With DFT (r2SCAN), we obtain for Mg substituting for Fe in Fr2NaFeCl6 (Fm-3m) (1 in 4) a net spin magnetization integrated over the cell of 14 Bohr magnetons and a maximum local spin moment of 3.983 Bohr magnetons. With revTPSS, we obtain for substitutional Mn on the Ge site (site 2 of 3) in wollastonite-type CaGeO3 (1 of 6 replaced) a net spin magnetization integrated over the cell of 3 Bohr magnetons and a maximum local spin moment of 2.543 Bohr magnetons. Calculations on a neutral Ti-on-W antisite defect in K2TiWN4 (I-4, tetragonal) (40-site supercell) with r2SCAN+D3(BJ)-ATM yield a net spin magnetization integrated over the cell of 2 Bohr magnetons and a maximum local spin moment of 0.277 Bohr magnetons. Calculations on a neutral Nb-on-Ni antisite defect in NbCo4Ni (F-43m, cubic) (24-site supercell) with DFT-PBEsol (remark: doubtful) yield a net spin magnetization integrated over the cell of 10.14 Bohr magnetons. Calculations on a neutral Cl vacancy (1-fold site) in FeCl4 (Cmmm) (40-atom cell) with r2SCAN+rVV10 (remark: doubtful: the moment doesn't fit the electron count, so bands are partly filled on this k-mesh) yield a net spin magnetization integrated over the cell of 1.545 Bohr magnetons and a maximum local spin moment of 3.857 Bohr magnetons. Calculations on substitutional Zn on the Ni site (next to 1 Cr and 11 Ni) in CrNi8 (I4/mmm, tetragonal) (1 of 24 replaced) with BEEF-vdW (remark: doubtful) yield a net spin magnetization integrated over the cell of 0.276 Bohr magnetons. With r2SCAN+rVV10, we obtain for a neutral O interstitial in K3NiO2 (P42/mnm) (24-atom cell) a net spin magnetization integrated over the cell of 6 Bohr magnetons and a maximum local spin moment of 1.427 Bohr magnetons. Calculations on substitutional Fe on the Hg site in wurtzite-stannite Cu2HgSiSe4 (1 of 4 replaced) with DFT-PBEsol yield a net spin magnetization integrated over the cell of 4 Bohr magnetons and a maximum local spin moment of 3.082 Bohr magnetons. Calculations on Co on a lattice site in Si (1 of 32 replaced) with DFT-PBEsol yield a net spin magnetization integrated over the cell of 0.998 Bohr magnetons and a maximum local spin moment of 0.462 Bohr magnetons. With vdW-DF2, we obtain for substitutional Y on the Pb site in α-PbO2 (Pbcn, orthorhombic) (1 of 8 replaced) a net spin magnetization integrated over the cell of 1 Bohr magnetons and a maximum local spin moment of 0.096 Bohr magnetons. Calculations on substitutional Bi on the Cd site in CdSiP2 chalcopyrite (1 of 10 replaced) with r2SCAN+rVV10 yield a net spin magnetization integrated over the cell of 0.926 Bohr magnetons and a maximum local spin moment of 0.183 Bohr magnetons. Calculations on a neutral missing Sb atom (site 2 of 3) in Ga8PAs4Sb3 (R3m, rhombohedral) (48-site supercell) with DFT-PBEsol (remark: doubtful) yield a net spin magnetization integrated over the cell of 0.365 Bohr magnetons and a maximum local spin moment of 0.035 Bohr magnetons.